DFT results

Compound, Space group, System, Theory, Remark, Result
tetragonal Nb₂IrPt₅, No. 139, -, AM05, -, DOS within ~0.4 eV of EF 0.930 states/eV per atom; ΔE_mix vs. Pm-3m NbIr₃ and Pm-3m NbPt₃ -9.337 meV/atom
Pt3Pd3Ag3InGa2, Cmm2, -, BEEF-vdW, -, DOS within ~0.4 eV of EF 0.310 states/eV per atom; ΔE_mix vs. P4mm PtPdAgGa and P4mm PtPdAgIn 19.47 meV/atom
Cs2BiF6, P-3m1, -, r2SCAN+D3(BJ), "doubtful: the average over energy may be far from the value at the Fermi level itself, and can even change the other way", DOS within ~0.4 eV of EF 0.305 states/eV per atom
InBi, F-43m, -, TPSS, -, DOS within ~0.4 eV of EF 0.139 states/eV per atom
NiAu, R-3m, -, r2SCAN, -, DOS within ~0.4 eV of EF 0.752 states/eV per atom; spin polarization near EF -60.92 %; maximum zone-centre vibrational frequency of the computational cell 232.5 cm⁻¹; largest local magnetic moment (spin contribution) 0.859 μ_B
monoclinic TaTiHf₃NbSi₄, No. 6, -, r2SCAN, -, DOS within ~0.4 eV of EF 0.479 states/eV per atom; maximum zone-centre vibrational frequency of the computational cell 458.3 cm⁻¹; ΔE_mix vs. P4/m TaTiNb₄Si₄ and P4/m TaTiHf₄Si₄ -2.697 meV/atom
orthorhombic InGa₂N₂Sb, No. 44, -, BEEF-vdW, -, DOS within ~0.4 eV of EF 0.215 states/eV per atom
BaSrCu3O5, Amm2, -, PBEsol, -, DOS within ~0.4 eV of EF 0.282 states/eV per atom; G_VRH 46.11 GPa; aggregate Young's modulus Y (VRH) 121.1 GPa; maximum zone-centre vibrational frequency of the computational cell 600.5 cm⁻¹; ΔE_mix vs. Cmmm Sr₂Cu₃O₅ and Cmmm Ba₂Cu₃O₅ 12.65 meV/atom; Poisson's ratio (Voigt–Reuss–Hill average) 0.313
monoclinic SrTaO₂, No. 12, -, r2SCAN, -, DOS within ~0.4 eV of EF 0.534 states/eV per atom
orthorhombic MgMnPt₂, No. 47, pressurized to 1.5 GPa, LDA (VWN), -, DOS within ~0.4 eV of EF 0.397 states/eV per atom; largest local magnetic moment (spin contribution) 3.776 μ_B
trigonal HfNbN₂, No. 164, 2/2 superlattice, PBEsol, -, "DOS within ~0.4 eV of EF 0.277 states/eV per atom; G_VRH 172.5 GPa; aggregate Young's modulus Y (VRH) 435.8 GPa; Poisson's ratio (Voigt–Reuss–Hill average) 0.263; polycrystalline longitudinal elastic wave velocity vl 6.864 km/s; speed of sound (shear waves, polycrystal) 3.891 km/s"
WTe3Se8, R-3m, at 2 GPa, SCAN+rVV10, -, DOS within ~0.4 eV of EF 0.362 states/eV per atom
tetragonal PdAl₅, No. 140, -, r2SCAN+SOC, -, DOS within ~0.4 eV of EF 0.248 states/eV per atom
triclinic ordered Ag₂Sn₀.₅Ge₀.₅, No. 1, -, HSEsol, -, DOS within ~0.4 eV of EF 0.280 states/eV per atom; ΔE_mix vs. C2/m Ag₂Sn and C2/m Ag₂Ge -1.759 meV/atom
rhombohedral Y₃ScC₂, No. 166, -, PBEsol, -, DOS within ~0.4 eV of EF 0.821 states/eV per atom; G_VRH 28.76 GPa; aggregate Young's modulus Y (VRH) 75.19 GPa; elastic constant C11 153.4 GPa; elastic constant C12 53.99 GPa; elastic constant C13 22.49 GPa
RuWO4, I41md, -, SOGGA, -, DOS within ~0.4 eV of EF 0.221 states/eV per atom
orthorhombic NaLi₂O₉, No. 44, -, PBEsol, -, DOS within ~0.4 eV of EF 0.252 states/eV per atom
orthorhombic TaNb₂Au₆Pb₃, No. 65, -, LDA, -, DOS within ~0.4 eV of EF 0.612 states/eV per atom
HfAuGa, P-6m2, -, PBEsol, doubtful: the cell's symmetry or starting geometry may have kept it from a lower structure, DOS within ~0.4 eV of EF 0.468 states/eV per atom
AlB2-type zirconium diboride, -, -, LDA, -, DOS within ~0.4 eV of EF 0.101 states/eV per atom
triclinic WRu, No. 2, -, HSE12s, -, DOS within ~0.4 eV of EF 0.573 states/eV per atom
BaCa3Zn2, P4mm, -, r2SCAN, -, DOS within ~0.4 eV of EF 0.821 states/eV per atom
SrZnF5, C2/c, -, r2SCAN, -, "DOS within ~0.4 eV of EF 0.574 states/eV per atom; G_VRH 19.13 GPa; aggregate Young's modulus Y (VRH) 52.07 GPa; Poisson's ratio (Voigt–Reuss–Hill average) 0.361; polycrystalline longitudinal elastic wave velocity vl 4.862 km/s; speed of sound (shear waves, polycrystal) 2.268 km/s"
trigonal BaSr₂ZrAl₂O₉, No. 164, "+1% (0001) biaxial strain, out-of-plane dimension fixed", MS1, -, DOS within ~0.4 eV of EF 0.602 states/eV per atom
cubic tungsten (W), No. 223, -, HSE06, -, DOS within ~0.4 eV of EF 0.302 states/eV per atom
monoclinic MgMoSe₄, No. 15, -1.5% equibiaxial strain in (010), r2SCAN+rVV10, -, DOS within ~0.4 eV of EF 0.381 states/eV per atom; elastic strain energy 2.957 meV/atom; mean in-plane stress σ∥ (positive = tensile) -1.302 GPa
orthorhombic Zr₆Ta₃Ir₂Rh, No. 65, +0.75% equibiaxial strain in (100), LDA, -, DOS within ~0.4 eV of EF 0.903 states/eV per atom
orthorhombic V₃Cr₂W₇, No. 71, -, r2SCAN+SOC, -, DOS within ~0.4 eV of EF 0.490 states/eV per atom
orthorhombic Zr₃Nb₅Pd₂, No. 38, -, PBEsol, -, DOS within ~0.4 eV of EF 1.169 states/eV per atom; maximum zone-centre vibrational frequency of the computational cell 220.2 cm⁻¹
TaRu, Pmmn, on the lattice of MoRu, PBEsol, -, DOS within ~0.4 eV of EF 1.072 states/eV per atom; orientationally averaged unscreened plasma frequency 6.664 eV; direction-averaged resistivity scaling figure of merit (ρ0λ) 5.656 10⁻¹⁶ Ω m²
monoclinic ZrSnSe₂Te₂, No. 12, -, LDA, -, DOS within ~0.4 eV of EF 0.234 states/eV per atom
La3Y2Si2O12, C2/m, -, PBEsol, -, DOS within ~0.4 eV of EF 0.560 states/eV per atom; G_VRH 62.91 GPa; aggregate Young's modulus Y (VRH) 166.4 GPa; maximum zone-centre vibrational frequency of the computational cell 686.5 cm⁻¹; Poisson's ratio (Voigt–Reuss–Hill average) 0.323; polycrystalline longitudinal elastic wave velocity vl 6.572 km/s